With r2SCAN, we obtain for interstitial O near the interface of SiO2 on the polar faces of 4H-SiC (model 3) (5.6 Å into the 4H-SiC from interface 1, the Si face, (0001), of 4H-SiC against SiO2, bonded to 1 C + 2 Si at charge +2, bonded to 4 Si at charge -2, Fermi level at the VBM of 4H-SiC, against O2 molecules) (remark: one site in one model; a charge may be bound only by the small cell; not checked against measurements) a ΔE_f, charge state -1 of 4.01 eV.

With RPBE//rev-vdW-DF2, we obtain for SiH2I adsorbed on Ni/Si-terminated NiSi(111) precovered with 1.9 acac per nm² (1.54 nm² cell, acac: acetylacetonate) (remark: the same calculation in rev-vdW-DF2 missed its lab check on clean surfaces) a formation energy referenced to gas-phase SiH4, HI and H2 of -0.68 eV.

Calculations on interstitial Cl in non-crystalline InGaZnO4 (at a site where it rests at charge -1 as a chloride ion, with Cl bonded to Ga at 2.47 Å, In at 2.67 Å, Zn at 2.76 Å, In at 2.97 Å, Fermi level at the conduction band minimum, against ½Cl2) with DD-PBE0 (remark: a learned potential made the glass; not checked against measurements; one site in one model) yield a ΔE_f (charge -1) of -1.28 eV.

With rev-vdW-DF2, we obtain for Ir(CO)* on Si-terminated IrSi(011) (b < a < c) at a preadsorbed Si coverage of 15.3 nm⁻² (A = 1.57 nm²) (remark: this method missed its lab check on clean surfaces; the surface itself rearranges; the layer rearranges into a lower form than its reference; an adsorbed state may be short-lived; the layer is metastable) a formation energy (reference phases: Ir(s), CH4(g), H2O(g), H2(g)) of 0.36 eV and an adsorption energy penalty vs. the clean surface (positive = weaker binding) of -1.11 eV.

With optB88-vdW//rev-vdW-DF2, we obtain for Mo(HBr)NBr3 adsorbed on the Mo/N-terminated (001) surface of β-Mo2N (remark: the same calculation in rev-vdW-DF2 missed its lab check; some starts fell apart, so it may be short-lived) a formation energy (reference phases: Mo(s), HBr(g), NH3(g), H2(g)) of -6.13 eV.

With optB88-vdW//rev-vdW-DF2, we obtain for N(CH3)2 adsorbed on Pt(111) (remark: the same calculation in rev-vdW-DF2 missed its lab check) a formation energy referenced to gas-phase CH4, NH3 and H2 of 1.47 eV.

Calculations on HCOO on the dmpd-covered Ru(0001) surface (1.3 dmpd nm⁻²) (1.59 nm² cell, dmpd: 2,4-dimethylpentadienyl) with rev-vdW-DF2 (remark: this method missed its lab check on clean surfaces) yield a formation energy referenced to gas-phase H2O, CH4 and H2 of 0.58 eV.

With HSE06, we obtain for an O vacancy near the o-HfO2(100)/a-SiO2 interface (0.3 Å into the orthorhombic HfO2 from interface 2, at a site bonded to 2 Hf + 1 Si, Fermi level at the VBM of orthorhombic HfO2, against O2 molecules) (remark: one site in one model; a nearby site is lower; a lower state of another sort isn't counted; not checked against measurements) a ΔE_f, charge state +1 of 3.08 eV.

With optB88-vdW//rev-vdW-DF2, we obtain for Ni(C2H4)Cl adsorbed on the (10-11) facet of Ni2Al3 with Al as the terminating layer (remark: the same calculation in rev-vdW-DF2 missed its lab check; a bond is so stretched that an adsorbate may be little more than its pieces) a formation energy (reference phases: Ni(s), CH4(g), HCl(g), H2(g)) of -1.29 eV.

Calculations on V_O near the a-SiO2/β-Ga2O3(-201) interface (1.7 Å into the β-Ga2O3 from interface 2, at a site bonded to 3 Ga, Fermi level at the VBM of β-Ga2O3, against O2 molecules) with r2SCAN (remark: one site in one model; not checked against measurements) yield a ΔE_f, charge state 0 of 3.98 eV.

Calculations on AlH(CH3) adsorbed on Al-terminated γ-TiAl(110) precovered with 4.4 N(CH3)2 per nm² (A = 1.37 nm²) with optB88-vdW//rev-vdW-DF2 (remark: the same calculation in rev-vdW-DF2 missed its lab check on clean surfaces; the layer rearranges into a higher form than its reference, and a lower one may exist) yield a formation energy using bulk aluminum and the gas-phase CH4 molecule as references of -0.71 eV and an adsorption energy penalty vs. the clean surface (positive = weaker binding) of -0.31 eV.

Calculations on Cl on O's site in amorphous Ga-Zn oxide (Ga:Zn = 1:5) (at an O site originally bonded to Ga at 1.80 Å, Ga at 1.82 Å, Zn at 1.96 Å, Fermi level at the conduction band minimum, against ½Cl2 and ½O2) with HSE06 (relaxed in HSE06) (remark: a learned potential made the glass; not checked against measurements; one site in one model; includes a lasting rearrangement of the glass) yield a ΔE_f (charge +1) of 1.76 eV.

With r²SCAN+rVV10, we obtain for an O vacancy near the interface of amorphous Al2O3 on monolayer WSe2 (1.7 Å into the amorphous Al2O3 from interface 1, at a site bonded to 3 Al, Fermi level at the VBM of monolayer WSe2, against O2 molecules) (remark: one site in one model; not converged with the cell's size; a lower structure may be missing; not checked against measurements) a ΔE_f, charge state +2 of 5.68 eV.

Calculations on interstitial O near the a-HfO2/a-InGaZn4O7 interface (0.5 Å from interface 1 in a-InGaZn4O7, bonded to 2 O for q = +2 and to 2 Hf + 1 Zn for q = -2, E_F at the VBM of a-InGaZn4O7, relative to O2 molecules) with HISS (remark: one site in one model; its depth differs with its charge; not checked against measurements) yield a ΔE_f, charge state +2 of -2.50 eV and a ΔE_f, charge state +1 of -0.44 eV.

Calculations on O interstitial in amorphous In-Ga-Zn-O (In:Ga:Zn = 3:1:2) (at a site where it rests at charge 0 as a peroxide ion, with O bonded to Ga at 1.86 Å, In at 2.27 Å, and O bonded to Zn at 2.02 Å, In at 2.32 Å, Fermi level at the conduction band minimum, against ½O2) with DD-PBE0 (remark: a learned potential made the glass; not checked against measurements, and a related check on crystals missed; a single hole may be bound too weakly; one site in one model) yield a ΔE_f (charge -1) of 0.31 eV.

Calculations on a Ga vacancy near the interface of SiO2 on GaN(1-100) (4.3 Å into the GaN from interface 2, at a site bonded to 4 N, Fermi level at the VBM of GaN, against α-Ga) with HSE06 (remark: one site in one model; a hybrid's energy for a metal is a doubtful reference; not checked against measurements) yield a ΔE_f, charge state 0 of 7.74 eV, a ΔE_f, charge state -1 of 9.10 eV, a ΔE_f, charge state -2 of 10.97 eV and a ΔE_f, charge state -3 of 13.38 eV.